DFT results

Task: estimate the r2SCAN+rVV10 result for the etch step Cl2(g) → Cl (on a further Si) + Cl (on the site's neighbour Si), with the surface's Si-Si parted, and Si-H formed (the first reaction of Cl2 near the Si-Si back bond of (*GeH)(*Si)2SiH) on Si0.5Ge0.5(100)-(2×1), with one H on each dimer atom (near the site: one Si that starts bonded to Si at 2.35, Ge at 2.38, Ge at 2.40 and Ge at 2.41 Å, 1.22 nm² cell) (remark: one random arrangement of the alloy; so low a frequency is only rough).
Answer: lower bound on the imaginary frequency of the transition state 42 cm^-1

Task: estimate the r2SCAN+rVV10 result for the etch step (*Ge)2(*GeH)Ge(OH) + HF(g) → (*Ge)(*GeH)GeF(OH) + *GeH (HF breaking the Ge-Ge back bond) on Ge(100)-(2×1), with one OH and one H on each dimer, and every OH on the same side of the row (at the Ge that starts bonded to O at 1.80, Ge at 2.44, Ge at 2.45 and Ge at 2.52 Å, whose 2.44 Å bond breaks, 1.28 nm² cell) (remark: so low a frequency is only rough).
Answer: lower bound on the imaginary frequency of the transition state 174 cm^-1